Simulation summary

- tantalum(III) nitride [P6̄m2], cleavage fracture on a (101̄0) plane decorated with Pd_Ta substitutional defects, WC-type structure, 2.95 Pd per nm² or 1 per 4 primitive cells of the plane, neutral cell, cut between atomic planes 1.70 Å apart, with N outermost on one side and Ta on the other: PBEsol on rescaled r²SCAN geometries (remark: not checked against measurements; may be of another magnetic state) change in the rigid work of separation per Pd atom (from the pure crystal's) -3.90 eV, peak traction (in rigid separation, estimated at r2SCAN's peak opening) 43.7 GPa, relative change in the peak traction (from the pure crystal's, estimated at r2SCAN's peak opening) -30.5 %